Simulation summary

## BaAlGaSn2 in I-4m2
PBEsol results
volume: 27.1 Å³/atom

## K2Na2Cd4Bi3As in I4mm
LDA results
remark: doubtful: it includes the strain energy of another functional's geometry
formation energy: -0.28 eV/atom